- MgV2O4 (I41/amd), Au substituting for V, 1 in 8: DFT-LDA near-Fermi-level density of states (DOS, window half-width ≈ 0.4 eV) 0.694 states/eV per atom, electron spin polarization in an energy window around EF -0.07 %, net spin magnetization integrated over the cell 0.903 μ_B, largest local spin magnetic moment μ_spin 1.436 μ_B
- TiNb2Si5Ge (C2, monoclinic): HSE03 near-Fermi-level density of states (DOS, window half-width ≈ 0.4 eV) 0.241 states/eV per atom, alloy formation enthalpy from the C222 parent compounds TiNb2Ge6 and TiNb2Si6 10.18 meV atom⁻¹
- BaRhB (barium rhodium boride) (P4/nmm, tetragonal): HSE06 hybrid DFT near-Fermi-level density of states (DOS, window half-width ≈ 0.4 eV) 0.406 states/eV per atom
- Y2Au2Zn3 (C2/m): r²SCAN+SOC near-Fermi-level density of states (DOS, window half-width ≈ 0.4 eV) 0.515 states/eV per atom
- D019 WIr3 (P63/mmc), Cu substituting for Ir, 1 in 18: HSE06 hybrid DFT near-Fermi-level density of states (DOS, window half-width ≈ 0.4 eV) 0.423 states/eV per atom
- Pd5SnP (palladium tin phosphide) (P4/mmm, tetragonal): r²SCAN+SOC near-Fermi-level density of states (DOS, window half-width ≈ 0.4 eV) 0.393 states/eV per atom
- Ba2IrPt3Ge4 (barium iridium platinum germanide) (P-4m2, tetragonal), neutral Pt_i, cell size N_atoms = 30: optB88-vdW near-Fermi-level density of states (DOS, window half-width ≈ 0.4 eV) 0.486 states/eV per atom
- HfTa3C2As2 (P3m1, trigonal), Pb_As (next to 3 Hf and 3 Ta), 1 out of 8: r2SCAN meta-GGA near-Fermi-level density of states (DOS, window half-width ≈ 0.4 eV) 0.254 states/eV per atom
- Co-Ni-In compound Co3Ni3In2 (Fmmm, orthorhombic): HSE06 hybrid DFT near-Fermi-level density of states (DOS, window half-width ≈ 0.4 eV) 0.349 states/eV per atom, electron spin polarization in an energy window around EF -24.39 %, largest local spin magnetic moment μ_spin 1.961 μ_B
- rock-salt InP (Fm-3m), Ni substituting for In, 1 in 16: r2SCAN meta-GGA near-Fermi-level density of states (DOS, window half-width ≈ 0.4 eV) 0.406 states/eV per atom
- Ge4Si11C (Cm, monoclinic), neutral V_Ge (site 2 of 4), cell size N_atoms = 32: HISS near-Fermi-level density of states (DOS, window half-width ≈ 0.4 eV) 0.109 states/eV per atom
- TiMn3 (P3m1), neutral Mn-on-Ti antisite (next to 12 Mn and 4 Ti), 36-atom cell: DFT (PBEsol) near-Fermi-level density of states (DOS, window half-width ≈ 0.4 eV) 1.307 states/eV per atom, electron spin polarization in an energy window around EF -1.55 %, net spin magnetization integrated over the cell 10.95 μ_B, largest local spin magnetic moment μ_spin 2.733 μ_B
- Pd-In compound PdIn (Pm-3m, cubic), Hf_In, 1 out of 16: BEEF-vdW near-Fermi-level density of states (DOS, window half-width ≈ 0.4 eV) 0.413 states/eV per atom
- Sc3Ge2 (scandium germanide) (R-3, rhombohedral), Ti_Sc (13-fold site), 1 out of 18: BEEF-vdW near-Fermi-level density of states (DOS, window half-width ≈ 0.4 eV) 0.780 states/eV per atom
- Au-Cu compound Au2Cu13 (P-1, triclinic), Ag_Au, 1 out of 4: DFT (PBEsol) near-Fermi-level density of states (DOS, window half-width ≈ 0.4 eV) 0.297 states/eV per atom
- BaPt2P (barium platinum phosphide) (I41/amd, tetragonal): r²SCAN+D3(BJ)-ATM near-Fermi-level density of states (DOS, window half-width ≈ 0.4 eV) 0.340 states/eV per atom
- La2Pd4Ge3As (P4mm, tetragonal): HSE06 hybrid DFT near-Fermi-level density of states (DOS, window half-width ≈ 0.4 eV) 0.371 states/eV per atom
- Pb2HfRuO6 (lead hafnium ruthenium oxide) (I4/m, tetragonal): r2SCAN meta-GGA near-Fermi-level density of states (DOS, window half-width ≈ 0.4 eV) 0.260 states/eV per atom, electron spin polarization in an energy window around EF -98.99 %, largest local spin magnetic moment μ_spin 1.236 μ_B
- Ce2YCd9 (Immm): HSE06 hybrid DFT near-Fermi-level density of states (DOS, window half-width ≈ 0.4 eV) 0.277 states/eV per atom, electron spin polarization in an energy window around EF 2.25 %, largest local spin magnetic moment μ_spin 0.993 μ_B
- WTiMo2Te8 (tungsten titanium molybdenum telluride) (P-6m2, hexagonal), neutral W_Mo, cell size N_atoms = 48: HSE06 hybrid DFT near-Fermi-level density of states (DOS, window half-width ≈ 0.4 eV) 0.120 states/eV per atom
- La2Pd2Pb (P4/mbm): HSEsol near-Fermi-level density of states (DOS, window half-width ≈ 0.4 eV) 0.472 states/eV per atom
- LaNi2SbC (Cmcm, orthorhombic): DFT (PBEsol) near-Fermi-level density of states (DOS, window half-width ≈ 0.4 eV) 0.748 states/eV per atom, GH 49.56 GPa, Young's modulus (Voigt–Reuss–Hill average) 130.1 GPa, maximum phonon frequency at Γ (simulation cell) 877.9 cm⁻¹, Poisson's ratio νH in the Hill approximation 0.312, longitudinal acoustic velocity (polycrystalline average) 4.795 km s⁻¹
- Mo2Co2Ni3Si8 (R3m), As substituting for Si (site 6 of 8), 1 in 24: vdW-DF3-opt2 near-Fermi-level density of states (DOS, window half-width ≈ 0.4 eV) 0.461 states/eV per atom
- La-Ru-Ir-Pt compound La8RuIrPt2 (P2/m, monoclinic), neutral Ru_i, cell size N_atoms = 24: HSE06 hybrid DFT near-Fermi-level density of states (DOS, window half-width ≈ 0.4 eV) 0.700 states/eV per atom